With HISS, we obtain for strontium incorporated on the hafnium sublattice (Sr_Hf) in baddeleyite-type hafnium dioxide (spin state with total moment 1 μB for defect charge -1 and 0 μB for defect charge -2) (remark: one charge is never the lowest (negative U); such values missed their lab check) a relaxation energy in charge state -1, from the equilibrium geometry of charge state -2 of 1.44 eV, a Huang–Rhys factor in charge state -1, starting from the geometry of charge state -2 of 42, an effective phonon frequency ħΩ for charge state -1 in the -1/-2 configuration coordinate diagram of 30 meV, a relaxation energy in charge state -2, from the equilibrium geometry of charge state -1 of 1.76 eV, a Huang–Rhys factor in charge state -2, starting from the geometry of charge state -1 of 52 and an effective phonon frequency ħΩ for charge state -2 in the -1/-2 configuration coordinate diagram of 30 meV.